Task: estimate the optB88-vdW//rev-vdW-DF2 result for adsorbed C2H4 on N/Ti-terminated TiN(100) (remark: the same calculation in rev-vdW-DF2 missed its lab check on binding energies).
Answer: harmonic free energy of adsorption at 10 Pa and 200 °C 0.60 eV, harmonic free energy of adsorption at 10 Pa and 300 °C 0.82 eV and harmonic free energy of adsorption at 10 Pa and 400 °C 1.03 eV

Task: estimate the optB88-vdW//rev-vdW-DF2 result for NO on the (211) surface of rhodium (remark: the same calculation in rev-vdW-DF2 missed its lab check on binding energies).
Answer: harmonic free energy of adsorption at 10 Pa and 200 °C -1.63 eV, harmonic free energy of adsorption at 10 Pa and 300 °C -1.39 eV and harmonic free energy of adsorption at 10 Pa and 400 °C -1.15 eV

Task: estimate the rev-vdW-DF2 result for atomic Br adsorbed on Mo(111) (remark: this method missed its lab check on binding energies).
Answer: harmonic free energy of adsorption at 10 Pa and 200 °C -3.10 eV, harmonic free energy of adsorption at 10 Pa and 300 °C -2.90 eV and harmonic free energy of adsorption at 10 Pa and 400 °C -2.71 eV

Q: What does optB88-vdW//rev-vdW-DF2 give for SiF2I2 adsorbed on Si-terminated tetragonal MoSi2(112) (remark: the same calculation in rev-vdW-DF2 missed its lab check on binding energies)?
A: The harmonic free energy of adsorption at 10 Pa and 200 °C is 0.66 eV, the harmonic free energy of adsorption at 10 Pa and 300 °C is 0.92 eV and the harmonic free energy of adsorption at 10 Pa and 400 °C is 1.17 eV.

Task: estimate the r2SCAN+rVV10//rev-vdW-DF2 result for adsorbed Al(C2H5)2F on Al/Rh-terminated RhAl(110) (remark: the same calculation in rev-vdW-DF2 missed its lab check on binding energies).
Answer: harmonic free energy of adsorption at 10 Pa and 200 °C -0.73 eV, harmonic free energy of adsorption at 10 Pa and 300 °C -0.43 eV and harmonic free energy of adsorption at 10 Pa and 400 °C -0.13 eV

Q: What does optB88-vdW//rev-vdW-DF2 give for TaF4 adsorbed on Al-terminated Al3Ta(110) (remark: the same calculation in rev-vdW-DF2 missed its lab check on binding energies)?
A: The harmonic free energy of adsorption at 10 Pa and 200 °C is -1.73 eV, the harmonic free energy of adsorption at 10 Pa and 300 °C is -1.45 eV and the harmonic free energy of adsorption at 10 Pa and 400 °C is -1.17 eV.

Task: estimate the RPBE//rev-vdW-DF2 result for TiI4 on a C54 TiSi2(131) surface terminated by both Si and Ti atoms (indexed with a < b < c) (remark: the same calculation in rev-vdW-DF2 missed its lab check on binding energies; some starts fell apart, so it may be short-lived).
Answer: harmonic free energy of adsorption at 10 Pa and 200 °C -0.56 eV, harmonic free energy of adsorption at 10 Pa and 300 °C -0.28 eV and harmonic free energy of adsorption at 10 Pa and 400 °C 0.00 eV

Task: estimate the RPBE//rev-vdW-DF2 result for N2 adsorbed on Mo/N-terminated β-Mo2N(001) (remark: the same calculation in rev-vdW-DF2 missed its lab check on binding energies).
Answer: harmonic free energy of adsorption at 10 Pa and 200 °C 0.67 eV, harmonic free energy of adsorption at 10 Pa and 300 °C 0.93 eV and harmonic free energy of adsorption at 10 Pa and 400 °C 1.18 eV

Q: What does optB88-vdW//rev-vdW-DF2 give for H2* on Si-terminated Mo5Si3(110) (remark: the same calculation in rev-vdW-DF2 missed its lab check on binding energies)?
A: The harmonic free energy of adsorption at 10 Pa and 200 °C is 0.61 eV, the harmonic free energy of adsorption at 10 Pa and 300 °C is 0.74 eV and the harmonic free energy of adsorption at 10 Pa and 400 °C is 0.87 eV.

Q: What does r2SCAN+rVV10//rev-vdW-DF2 give for RuO2 on the (10-15) surface of ruthenium (remark: the same calculation in rev-vdW-DF2 missed its lab check on binding energies)?
A: The harmonic free energy of adsorption at 10 Pa and 200 °C is -5.70 eV, the harmonic free energy of adsorption at 10 Pa and 300 °C is -5.42 eV and the harmonic free energy of adsorption at 10 Pa and 400 °C is -5.15 eV.

Task: estimate the rev-vdW-DF2 result for adsorbed AlCl2I on Al/Co-terminated CoAl(110) (remark: this method missed its lab check on binding energies; a pose with a barely broken bond is lower; some starts fell apart, so it may be short-lived).
Answer: harmonic free energy of adsorption at 10 Pa and 200 °C -1.15 eV, harmonic free energy of adsorption at 10 Pa and 300 °C -0.89 eV and harmonic free energy of adsorption at 10 Pa and 400 °C -0.64 eV

Task: estimate the optB88-vdW//rev-vdW-DF2 result for the AlH2(acac)/Ir(111) adsorption system (acac: acetylacetonate) (remark: the same calculation in rev-vdW-DF2 missed its lab check on binding energies; a bond is so stretched that an adsorbate may be little more than its pieces).
Answer: harmonic free energy of adsorption at 10 Pa and 200 °C -2.31 eV, harmonic free energy of adsorption at 10 Pa and 300 °C -2.03 eV and harmonic free energy of adsorption at 10 Pa and 400 °C -1.76 eV

Q: What does r2SCAN+rVV10//rev-vdW-DF2 give for adsorbed SiCl4 on Si/Ti-terminated Ti5Si3(0001) (remark: the same calculation in rev-vdW-DF2 missed its lab check on binding energies; run without spin, with rev-vdW-DF2's change with spin added; the program warned about an electronic state; some starts fell apart, so it may be short-lived)?
A: The harmonic free energy of adsorption at 10 Pa and 200 °C is -1.10 eV, the harmonic free energy of adsorption at 10 Pa and 300 °C is -0.86 eV and the harmonic free energy of adsorption at 10 Pa and 400 °C is -0.62 eV.

Task: estimate the rev-vdW-DF2 result for CoCp(CO)2 adsorbed on Co/Si-terminated CoSi2(110) (remark: this method missed its lab check on binding energies).
Answer: harmonic free energy of adsorption at 10 Pa and 200 °C -0.42 eV, harmonic free energy of adsorption at 10 Pa and 300 °C -0.13 eV and harmonic free energy of adsorption at 10 Pa and 400 °C 0.15 eV

Task: estimate the rev-vdW-DF2 result for CH3N(CH3)CH2C(CH3)O adsorbed on the NiSi (010) facet terminated by nickel and silicon (b axis shortest, c axis longest) (remark: this method missed its lab check on binding energies).
Answer: harmonic free energy of adsorption at 10 Pa and 200 °C -1.25 eV, harmonic free energy of adsorption at 10 Pa and 300 °C -0.91 eV and harmonic free energy of adsorption at 10 Pa and 400 °C -0.57 eV

Task: estimate the rev-vdW-DF2 result for HCl on the (110) surface of tungsten (remark: this method missed its lab check on binding energies).
Answer: harmonic free energy of adsorption at 10 Pa and 200 °C 0.63 eV, harmonic free energy of adsorption at 10 Pa and 300 °C 0.83 eV and harmonic free energy of adsorption at 10 Pa and 400 °C 1.02 eV

Task: estimate the r2SCAN+rVV10//rev-vdW-DF2 result for HCl on Al-terminated gamma-TiAl(110) (remark: the same calculation in rev-vdW-DF2 missed its lab check on binding energies; the slab's lower magnetic state isn't used).
Answer: harmonic free energy of adsorption at 10 Pa and 200 °C 0.70 eV, harmonic free energy of adsorption at 10 Pa and 300 °C 0.90 eV and harmonic free energy of adsorption at 10 Pa and 400 °C 1.09 eV

Q: What does rev-vdW-DF2 give for TaF5* on Si-terminated TaSi2(10-12) (remark: this method missed its lab check on binding energies)?
A: The harmonic free energy of adsorption at 10 Pa and 200 °C is 0.51 eV, the harmonic free energy of adsorption at 10 Pa and 300 °C is 0.75 eV and the harmonic free energy of adsorption at 10 Pa and 400 °C is 0.99 eV.

Task: estimate the RPBE//rev-vdW-DF2 result for PF3 adsorbed on Al/Ir-terminated IrAl(110) (remark: the same calculation in rev-vdW-DF2 missed its lab check on binding energies).
Answer: harmonic free energy of adsorption at 10 Pa and 200 °C -0.14 eV, harmonic free energy of adsorption at 10 Pa and 300 °C 0.12 eV and harmonic free energy of adsorption at 10 Pa and 400 °C 0.37 eV

Q: What does r2SCAN+rVV10//rev-vdW-DF2 give for H2O* on Al-terminated RuAl(100) (remark: the same calculation in rev-vdW-DF2 missed its lab check on binding energies)?
A: The harmonic free energy of adsorption at 10 Pa and 200 °C is 0.41 eV, the harmonic free energy of adsorption at 10 Pa and 300 °C is 0.62 eV and the harmonic free energy of adsorption at 10 Pa and 400 °C is 0.83 eV.

Task: estimate the rev-vdW-DF2 result for Al(CH3CH(CH2)CH3)3 adsorbed on Al-terminated Al3Ti(110) (remark: this method missed its lab check on binding energies).
Answer: harmonic free energy of adsorption at 10 Pa and 200 °C 0.40 eV, harmonic free energy of adsorption at 10 Pa and 300 °C 0.70 eV and harmonic free energy of adsorption at 10 Pa and 400 °C 1.01 eV

Q: What does optB88-vdW//rev-vdW-DF2 give for HCHO adsorbed on Ru/Si-terminated CsCl-type RuSi(110) (remark: the same calculation in rev-vdW-DF2 missed its lab check on binding energies)?
A: The harmonic free energy of adsorption at 10 Pa and 200 °C is 0.26 eV, the harmonic free energy of adsorption at 10 Pa and 300 °C is 0.52 eV and the harmonic free energy of adsorption at 10 Pa and 400 °C is 0.77 eV.

Q: What does r2SCAN+rVV10//rev-vdW-DF2 give for cyclo[CH2CH2CH2CH2CH2CH2CH2CH2] on the Al termination of θ-CuAl2(001) (remark: the same calculation in rev-vdW-DF2 missed its lab check on binding energies)?
A: The harmonic free energy of adsorption at 10 Pa and 200 °C is 0.68 eV, the harmonic free energy of adsorption at 10 Pa and 300 °C is 0.93 eV and the harmonic free energy of adsorption at 10 Pa and 400 °C is 1.17 eV.

Q: What does rev-vdW-DF2 give for MoOBr2* on Si-terminated Mo3Si(110) (remark: this method missed its lab check on binding energies)?
A: The harmonic free energy of adsorption at 10 Pa and 200 °C is -2.69 eV, the harmonic free energy of adsorption at 10 Pa and 300 °C is -2.38 eV and the harmonic free energy of adsorption at 10 Pa and 400 °C is -2.08 eV.

Task: estimate the rev-vdW-DF2 result for adsorbed CH3C(CH3)NH on Co/Si-terminated CoSi(100) (remark: this method missed its lab check on binding energies).
Answer: harmonic free energy of adsorption at 10 Pa and 200 °C -0.30 eV, harmonic free energy of adsorption at 10 Pa and 300 °C -0.01 eV and harmonic free energy of adsorption at 10 Pa and 400 °C 0.27 eV

Q: What does rev-vdW-DF2 give for SiHCl3* on Si-terminated NbSi2(10-12) (remark: this method missed its lab check on binding energies; some starts fell apart, so it may be short-lived)?
A: The harmonic free energy of adsorption at 10 Pa and 200 °C is 0.79 eV, the harmonic free energy of adsorption at 10 Pa and 300 °C is 1.03 eV and the harmonic free energy of adsorption at 10 Pa and 400 °C is 1.26 eV.

Q: What does optB88-vdW//rev-vdW-DF2 give for adsorbed CH3Cl on Al/Ni-terminated NiAl(110) (remark: the same calculation in rev-vdW-DF2 missed its lab check on binding energies)?
A: The harmonic free energy of adsorption at 10 Pa and 200 °C is 0.66 eV, the harmonic free energy of adsorption at 10 Pa and 300 °C is 0.86 eV and the harmonic free energy of adsorption at 10 Pa and 400 °C is 1.06 eV.